Simulation summary

the gas-phase oxidative addition Ir(C2H4)Cp + HBr → IrH(C2H4)CpBr / ωB97X-D3(BJ) / Hirshfeld partial charge on the Ir atom of the first reactant: 0.16 e / separation between the Br and H atoms of the second reactant's reacting bond: 1.42 Å / Mayer bond order of the reacting Br-H bond in the second reactant: 0.99 / Hirshfeld atomic charge q(Br) in the second reactant: -0.10 e
vapor-phase reaction of Ir(acac)(CO)₂ with GeH₄ to form the oxidative-addition product IrH(GeH₃)(acac)(CO)₂, acac: acetylacetonate / ωB97X-D3(BJ) / Hirshfeld partial charge on the Ir atom of the first reactant: 0.09 e / separation between the Ge and H atoms of the second reactant's reacting bond: 1.53 Å / Mayer bond order of the reacting Ge-H bond in the second reactant: 0.96 / Hirshfeld atomic charge q(Ge) in the second reactant: 0.24 e